Calculated properties

At the PET-MAD-S 1.6+D3(BJ) (machine-learned potential) level, TiPtS2Se2 (Cm) shows an average volume per atom of 20.4 Å³ per atom.

According to LDA, orthorhombic MoReB2 (Amm2) has a heat of formation of -0.38 eV per atom.

According to PBEsol, orthorhombic ordered BaSe0.25Te0.75 (Pmmm) (under an applied pressure of 4.5 GPa) has a calculated band gap of 1.22 eV.

According to SG4, rhombohedral SnPdS2 (R-3m) has a heat of formation of -0.34 eV per atom.

According to r2SCAN, monoclinic Cd2Zn2SeTe3 (C2) has a calculated band gap of 1.30 eV.

According to PBEsol, tetragonal NiCo4 (I4/m) has a compression modulus of 240 GPa.

According to MS2, orthorhombic GaIrS (Pmn21) has a directionally averaged hole effective mass (harmonic mean) of 0.329 mₑ.

According to r2SCAN, tetragonal ZnPdLa2As2O2 (P-4m2) ((110) plane strained biaxially by +1.6%) (remark: without LO-TO splitting) has a highest Γ-point phonon frequency of 433 1/cm.

According to LC-ωPBE, monoclinic SnGe3Se3Te (Pm) ((001) plane strained biaxially by -0.8%) has a calculated band gap of 4.19 eV.

At the HSE06+D3(BJ) level, triclinic AsPO2F6 (P-1) (under an applied pressure of 8 GPa) shows an average volume per atom of 10.5 Å³ per atom.

At the MACE-MPA-0 (machine-learned potential) level, rhombohedral AgV3Hf2 (R-3m) (remark: without LO-TO splitting) shows a highest Γ-point phonon frequency of 242 1/cm.

According to HSE06, orthorhombic Ag2BaSiSe2S2 (Fmm2) has an average volume per atom of 24.9 Å³ per atom.

According to r2SCAN, monoclinic AlCoLa (C2/m) has a λ of 0.501 and a mean free path l_e of conduction electrons at room temperature of 3.527 nm.

According to SCAN0, InBiO3 (R-3) has a calculated E_g^dir of 3.788 eV.

At the PBEsol+D3(BJ) level, RbNa2OCl (P4/mbm) shows a heat of formation of -1.64 eV per atom.

According to r2SCAN, rhombohedral SnAu3MnMg (R3m) (remark: not the ground state; doubtful: the cell and its end members may not have kept one structure) has an E_mix (ref. MgMn4Sn and MgAu4Sn, both F-43m) of -199.5 meV atom⁻¹.

At the r2SCAN level, rhombohedral Hg3MgSeTe3 (R3m) shows an average volume per atom of 33.2 Å³ per atom.

According to PBEsol+D3(BJ), orthorhombic Al3InP3As (Pmm2) ((001) plane strained biaxially by -0.75%) has a calculated E_g^dir of 1.443 eV.

According to r2SCAN+D3(BJ), tetragonal VInO4 (I41/a) has a calculated E_g^dir of 2.155 eV.

At the PET-OMat-S (machine-learned potential) level, trigonal Bi2ErLi3 (P-3m1) shows an average volume per atom of 22.7 Å³ per atom.

According to PBEsol, tetragonal AgRbH3 (I4/mmm) has a c13 of 15.27 GPa, a c33 of 30.40 GPa, a c44 of 18.44 GPa, a Poisson's ratio (Voigt–Reuss–Hill average) of 0.256, a polycrystalline longitudinal sound velocity of 2.668 km s⁻¹ and a shear sound speed (polycrystalline) of 1.527 km s⁻¹.

At the PBEsol level, RhNi2Al3 (P-3m1) shows a heat of formation of -0.77 eV per atom.

At the MACE-MPA-0 (machine-learned potential) level, HfCo3B (Pm-3m) shows an average volume per atom of 11.5 Å³ per atom.

According to HSE06, rhombohedral GaCdPdBa (R3m) (-2% uniaxial deformation along [0001]) has a lowest q = 0 optical phonon frequency ν_opt (minus sign if imaginary) of 63.61 1/cm.